cubic ZnGa<sub>2</sub>O<sub>4</sub>(110)/cubic GeTe(110) stack, fit 2; r²SCAN+rVV10 with HSE06 band edges; valence offset (film less substrate): -3.94 eV; conduction offset (film less substrate): 0.196 eV
L12 DyAl<sub>3</sub>; r2SCAN (remark: 4f moments left out); net moment: 0.00 μB/atom
monolayer MoSSe (S side down) on Nb(110); r²SCAN+rVV10 with HSE06 band edges (remark: the sheet didn't stay whole; this method failed a lab check: a barrier's change between two contacts, against spectra); electron barrier: 0.643 eV; hole barrier: 1.30 eV
cubic MgS(100)/orthorhombic YAlO<sub>3</sub>(001) stack; r²SCAN+rVV10 with HSE06 band edges; valence offset (film less substrate): 1.75 eV; conduction offset (film less substrate): -1.77 eV
Immm LiC(011) on Fd-3m Ge(100), fit 2; r²SCAN+rVV10; shortest distance across: 1.95 Å; interface dipole: -1.98 eV
Mo on a GaP(110) substrate; r2SCAN; interface energy: 1.17 J/m²
In<sub>x</sub>Ga<sub>1−x</sub>As (x = 0.625)/In<sub>0.625</sub>Ga<sub>0.375</sub>As<sub>0.0625</sub>P<sub>0.9375</sub> heterostructure, coherently strained to (001)-oriented In<sub>0.625</sub>Al<sub>0.375</sub>As; HSE06+SOC; electron barrier from the first layer into the second: 0.441 eV; hole barrier from the first layer into the second: 0.230 eV; theoretical first layer's gap: 0.514 eV; theoretical second layer's gap: 1.19 eV
cubic Al(100)/orthorhombic SrNbO<sub>3</sub>(010) interface; r²SCAN+rVV10; work of separation: 1.90 J/m²; shortest distance across: 1.92 Å; contact potential: 2.36 eV